{"compound": "La2O2(CN2)", "space_group": "P-3m1", "method": "DD-r2SCANH with spin-orbit coupling", "excess of the least direct gap over the band gap by DD-r2SCANH [eV]": 0.00}
{"compound": "K4Ti9Sb6Te6", "space_group": "R-3m", "system": "(0001) surface", "method": "r2SCAN+rVV10", "work function [eV]": 2.8}
{"compound": "La8Pd8Sn4H", "space_group": "Amm2", "method": "r²SCAN", "density [g/cm³]": 8.11, "cohesive energy [eV/atom]": 4.71, "states at Fermi level [per eV per atom]": 0.425}
{"compound": "Ni3PdSe2", "space_group": "Pmma", "method": "r²SCAN", "energy of formation [eV/atom]": 0.0}